When a B substitutional on In in cubic InP (F-43m) (neutral charge state) is calculated with HSE06 (partly with r2SCAN force constants) + T-matrix (remark: not checked against measurements), the resonance frequency for phonon scattering is 3.3 THz.

When a Ta substitutional on B in c-BN (charge state +2) is calculated with r2SCAN + T-matrix (remark: not checked against measurements; the defect's scattering is probably a little low; a weak resonance can come from the cell's size), the resonance frequency for phonon scattering is 3.9 THz.

We ran r2SCAN + T-matrix on Sb on Ga's site in zinc-blende GaP (F-43m) (neutral) (remark: not checked against measurements; its structure depends on the supercell's size) and found that its resonance frequency for phonon scattering is 1.1 THz.

We ran HSE06 (partly with r2SCAN force constants) + T-matrix on Ba on Mg's site in MgO (Fm-3m) (neutral) (remark: not checked against measurements) and found that its resonance frequency for phonon scattering is 3.2 THz.

We ran PBEsol (partly with r2SCAN force constants) + T-matrix on Cu at an interstitial site in wurtzite GaN (P63mc) (charge state +1) (remark: not checked against measurements; the defect's scattering is probably a little low; a weak resonance can come from the cell's size) and found that its resonance frequency for phonon scattering is 2.7 THz.

When an As substitutional in cubic diamond (C) (charge state +1) is calculated with r2SCAN + T-matrix (remark: not checked against measurements), the resonance frequency for phonon scattering is 9.0 THz.

When In on Si's site in 4H-SiC (P63mc) (4H polytype, hexagonal (h) Si site, charge -1) is calculated with HSE06 (partly with r2SCAN force constants) + T-matrix (remark: not checked against measurements; the defect's scattering is probably a little low; a weak resonance can come from the cell's size; from a small supercell, whose images affect the defect strongly), the resonance frequency for phonon scattering is 4.4 THz.

When an Y substitutional on Ga in ZnInGaO4 (R3m) (ordered host, defect in charge state 0) is calculated with r2SCAN + T-matrix (remark: not checked against measurements; the real, disordered material conducts heat much less well), the resonance frequency for phonon scattering is 2.5 THz.

We ran PBEsol (partly with r2SCAN force constants) + T-matrix on an Ir substitutional in diamond cubic Si (Fd-3m) (charge state +1) (remark: not checked against measurements; from a small supercell, whose images affect the defect strongly) and found that its resonance frequency for phonon scattering is 2.0 THz.

We ran HSE06 (partly with r2SCAN force constants) + T-matrix on Fe at an interstitial site in diamond-cubic Ge (Fd-3m) (net charge: +1, number of unpaired electrons: 3) (remark: not checked against measurements; leaves out scattering by the defect's spin or reorientation; rough, as its electronic state depends on the k-points; rough, as an atom is too loosely held to be harmonic) and found that its resonance frequency for phonon scattering is 1.3 THz.

We ran PBEsol (partly with r2SCAN force constants) + T-matrix on a vacant As lattice site in cubic GaAs (charge state +1) (remark: not checked against measurements; the defect's scattering is probably a little low; a weak resonance can come from the cell's size; a lower structure may have been missed; this charge state may not be the stable one) and found that its resonance frequency for phonon scattering is 1.3 THz.

When a Ge substitutional on In in zinc blende InAs (charge state +1) is calculated with HSE06 (partly with r2SCAN force constants) + T-matrix (remark: not checked against measurements; the defect's scattering is probably a little low; a weak resonance can come from the cell's size), the resonance frequency for phonon scattering is 2.5 THz.

When a Mg substitutional on Zn in zincite (ZnO) (neutral charge state) is calculated with HSE06 (partly with r2SCAN force constants) + T-matrix (remark: not checked against measurements), the resonance frequency for phonon scattering is 5.6 THz.

When B at an interstitial site in 2H-AlN (charge state +1) is calculated with PBEsol (partly with r2SCAN force constants) + T-matrix (remark: not checked against measurements; the defect's scattering is probably a little low; a weak resonance can come from the cell's size), the resonance frequency for phonon scattering is 4.9 THz.

When Zn at an interstitial site in beta-Si3N4 (charge state +2) is calculated with HSE06 (partly with r2SCAN force constants) + T-matrix (remark: not checked against measurements; the defect's scattering is probably a little low; a weak resonance can come from the cell's size; this method makes the pure crystal's conductivity far too high; rough, as an atom is too loosely held to be harmonic), the resonance frequency for phonon scattering is 1.1 THz.